First-principles data

ωB97M-V//r²SCAN+rVV10 run on α-AlF3(01-12) carrying one AlF3 adspecies, reaction Al(NMe3)2* + 3 F* → AlF3(NMe3)2(g) at the added Al atom (originally bonded to 5 F), 1.92 nm² cell (remark: not checked against measurements; a state may be metastable) finished: desorption energy of the etch product = 2.59 eV
ωB97M-V//r²SCAN+rVV10 run on fluorinated monoclinic HfO2(-111), with 18.3 F per nm², reaction HfBr* + 3 F* → Hf vacancy + HfF3Br(g) at a top Hf atom (originally bonded to already come out onto the surface, 6.3 Å from its site, and has 6 F), in a rebuilt form of the surface, 1.31 nm² cell (remark: not checked against measurements; the surface has many rebuilt forms, and lower ones may exist; the surface is metastable, as it has a lower form) finished: desorption energy of the etch product = 3.15 eV